DFT results

At the r²SCAN on HSE06 geometries level, F on O's site next to interstitial H in theta-Al2O3 (C2/m) (charge +1, spin 1/2, on the O site with 3 Al at a mean 1.83 Å, about C1 symmetry, nucleus: O with 3 Al at 1.73 to 1.84 Å, 2.51 Å from the atom with the most spin) (remark: this charge is never the stable one) shows an e²qQ/h for ¹⁷O of 3.38 MHz and a spin density integrated over the atom's Voronoi cell of 0.048 electrons. According to DFT-HSE06, Sc on Hf's site next to a vacancy of O in HfZrO4 (Pc) (polar orthorhombic phase, Hf and Zr in alternate (001) planes, charge +2, spin 1/2, on the O site with 2 Hf and 1 Zr at a mean 2.11 Å, about C1 symmetry, nucleus: O with 1 Hf at 2.06 Å, 1 Sc at 2.10 Å and 1 Zr at 2.20 Å, 2.72 Å from the atom with the most spin) (remark: the sign means little, as η is near 1) has an e²qQ/h for ¹⁷O of 1.05 MHz and a η of 0.99. According to r²SCAN on HSE06 geometries, Al on Ga's site next to Li on Ga's site in β-Ga2O3 (C2/m) (charge 0, spin 1, on the Ga site with 4 O at a mean 1.84 Å and the Ga site with 6 O at a mean 2.00 Å, about C1 symmetry, nucleus: O with 2 Ga at 1.89 to 2.01 Å and 1 Li at 1.96 Å, with the most spin) has an e²qQ/h for ¹⁷O of -10.5 MHz and a spin density integrated over the atom's Voronoi cell of 0.738 electrons. At the r²SCAN on HSE06 geometries level, a pair made of a hafnium dopant on a lanthanum site and a hafnium dopant on a lanthanum site in hexagonal La2O3 (P-3m1) (charge -1, spin 1/2, about C1 symmetry, nucleus: O with 4 La at 2.31 to 2.57 Å, part of the defect, 5.09 Å from the atom with the most spin) (remark: this charge is never the stable one; the cell is far too small for this state) shows an e²qQ/h for ¹⁷O of -1.07 MHz and a spin density integrated over the atom's Voronoi cell of 0.002 electrons. According to r²SCAN on HSE06 geometries, a pair made of a titanium dopant on a hafnium site and a boron dopant on a silicon site in zircon-type HfSiO4 (charge 0, spin 1/2, about Cs symmetry, nucleus: O with 1 Ti at 2.03 Å, 1 B at 2.27 Å and 1 Hf at 2.31 Å, with the most spin) (remark: a lower, rearranged state exists) has an e²qQ/h for ¹⁷O of -14.4 MHz and a spin density integrated over the atom's Voronoi cell of 0.898 electrons. At the r²SCAN on HSE06 geometries level, a pair made of a nitrogen dopant on an oxygen site and an indium dopant on a hafnium site in baddeleyite-type HfO2 (charge -1, spin 1/2, on the O site with 3 Hf at a mean 2.08 Å, about C1 symmetry, nucleus: O with 3 Hf at 2.04 to 2.15 Å, 2.77 Å from the atom with the most spin) (remark: this charge is never the stable one) shows an e²qQ/h for ¹⁷O of 0.84 MHz and a spin density integrated over the atom's Voronoi cell of 0.038 electrons. At the DFT-HSE06 level, a molybdenum dopant on a titanium site in rutile TiO2 (charge 0, spin 1, about C2h symmetry, nucleus: O with 2 Ti at 1.89 to 1.95 Å and 1 Mo at 2.05 Å, 2.05 Å from the atom with the most spin, mean of 2 alike) (remark: the sign means little, as η is near 1) shows an e²qQ/h for ¹⁷O of 2.16 MHz and a η of 0.95. At the r²SCAN on HSE06 geometries level, a pair made of a magnesium dopant on an indium site and a germanium dopant on an indium site in c-In2O3 (charge +1, spin 1/2, on the In site with 6 O at a mean 2.18 Å and the In site with 6 O at a mean 2.19 Å, about C1 symmetry, nucleus: O with 1 Mg at 2.09 Å and 3 In at 2.21 to 2.23 Å, 2.53 Å from the atom with the most spin) (remark: a lower, rearranged state exists) shows an e²qQ/h for ¹⁷O of -2.59 MHz and a spin density integrated over the atom's Voronoi cell of 0.189 electrons. According to DFT-HSE06, a pair made of a nitrogen dopant on an oxygen site and a fluorine dopant on an oxygen site in cubic Y2O3 (Ia-3) (charge -1, spin 1/2, about C1 symmetry, nucleus: O with 4 Y at 2.21 to 2.29 Å, 2.25 Å from the atom with the most spin) (remark: this charge is never the stable one; the sign means little, as η is near 1) has an e²qQ/h for ¹⁷O of 0.85 MHz and a η of 0.94. At the r²SCAN on HSE06 geometries level, a pair made of a niobium dopant on a zirconium site and a hafnium dopant on a zirconium site in monoclinic ZrO2 (charge -1, spin 1, about C1 symmetry, nucleus: O with 3 Zr at 2.14 to 2.22 Å and 1 Nb at 2.27 Å, 2.27 Å from the atom with the most spin) shows an e²qQ/h for ¹⁷O of -1.19 MHz and a spin density integrated over the atom's Voronoi cell of 0.045 electrons. At the r²SCAN on HSE06 geometries level, a pair made of an yttrium dopant on a germanium site and a nitrogen dopant on an oxygen site in hexagonal GeO2 (charge 0, spin 1, about C1 symmetry, nucleus: O with 1 Ge at 1.71 Å and 1 Y at 2.09 Å, 2.82 Å from the atom with the most spin) shows an e²qQ/h for ¹⁷O of -5.72 MHz and a spin density integrated over the atom's Voronoi cell of 0.042 electrons. According to r²SCAN on HSE06 geometries, a pair made of a zinc-on-gallium antisite defect and a tungsten dopant on an indium site in monoclinic InGaZnO4 (P2/m) (Ga and Zn ordered in rows, charge +1, spin 1/2, on the In site with 6 O at a mean 2.19 Å, about C1 symmetry, nucleus: O with 1 W at 1.99 Å, 1 Zn at 2.07 Å and 2 In at 2.23 Å, 1.99 Å from the atom with the most spin) has an e²qQ/h for ¹⁷O of 1.14 MHz and a spin density integrated over the atom's Voronoi cell of 0.045 electrons. According to r²SCAN on HSE06 geometries, a pair made of a zinc dopant on a tin site and a tantalum dopant on a tin site in rutile SnO2 (charge +1, spin 1, about C1 symmetry, nucleus: O with 2 Sn at 2.15 to 2.16 Å and 1 Zn at 2.31 Å, with the most spin) has an e²qQ/h for ¹⁷O of -12.4 MHz and a spin density integrated over the atom's Voronoi cell of 0.842 electrons. According to r²SCAN on HSE06 geometries, a pair made of a sulfur dopant on an oxygen site and a hafnium dopant on a silicon site in alpha-quartz SiO2 (P3_221) (charge +1, spin 1/2, about C1 symmetry, nucleus: O with 1 Si at 1.61 Å and 1 Hf at 1.93 Å, 2.81 Å from the atom with the most spin) has an e²qQ/h for ¹⁷O of -2.62 MHz and a spin density integrated over the atom's Voronoi cell of 0.042 electrons.